Calculated properties

At the HSE06+D3 level, monoclinic ZrTiS4 (P2/m) shows a lattice constant a of 5.902 Å, a lattice constant b of 3.529 Å, a lattice constant c of 6.116 Å, a density of 3.484 g/cm³, a mean distance to the nearest neighbour of 2.447 Å and a β of the conventional cell of 90.08 °.

According to rev-vdW-DF2, trigonal Hf2TiSe3Te3 (P3m1) has an energy of formation of -1.04 eV per atom.